We ran RPBE on monoclinic Mg6Al2ScGaO12 (#6) (remark: doubtful: it includes the strain energy of another functional's geometry) and found that its alloy formation enthalpy from the R3m parent compounds Mg3AlGaO6 and Mg3AlScO6 is -1.136 meV per atom.